Computed values

[r2SCAN-L] Ge2PtSe2S4 [Cm] (remark: doubtful: it includes the strain energy of another functional's geometry): energy relative to the composition-weighted average of Ge₂PtS₆ and Ge₂PtSe₆ in their C2/m forms = 11.76 meV per atom